DFT results

ordered Hg0.5Zn0.5S (P3m1), P3m1 order with 12% unlike pairs
functional: PBEsol
density ρ: 6.163 g/cm³
mean nearest-neighbour (NN) spacing: 2.400 Å
length of lattice vector a: 3.946 Å
lattice parameter c: 26.38 Å

CdSnSeTe (P3m1), on the lattice of CdZnSeTe
functional: PBE
D(E) averaged from about 0.2 eV below to about 0.2 eV above EF: 0.201 states/eV per atom
mean Fermi velocity ⟨vF⟩: 5.311 10⁵ m/s

Mo2RuCo (P4/mmm)
functional: r²SCAN
bulk elastic modulus: 284 GPa

HfZrNbN3 (Imm2), +2.25% biaxial strain in the (100) plane, other dimensions held
functional: revPBE
computed E_gap: 0.00 eV

ordered Cd0.2Zn0.8S (R3m)
functional: BLYP
volume: 22.5 Å³/atom

Cd2STe (P3m1), +1% uniaxial strain along [11-20]
functional: AM05
remark: doubtful: so small a gap may close between the k-points
computed E_gap: 0.03 eV

Tl2InScF6 (Fm-3m)
functional: PET-OMat-S (machine-learned potential)
elastic constant C11: 58.54 GPa
elastic constant C12: 23.60 GPa
elastic constant C44: -13.27 GPa

AgPd6AuSn4 (P-3m1), at 1.5 GPa
functional: PET-MAD-S 1.6 (machine-learned potential)
volume: 17.2 Å³/atom